reaction LaI3(g) → LaI2(g) + I(g) by PBE0-D3(BJ)//ωB97X-D3(BJ) (remark: not checked against measurements) → bond dissociation energy at 0 K 3.87 eV
gas-phase dissociation TaCl2(NMe2) → TaCl(NMe2) + Cl by ωB97M-V//ωB97X-D3(BJ) (remark: not checked against measurements; a ground state's spin is unsure; spin-contaminated) → bond dissociation energy at 0 K 4.84 eV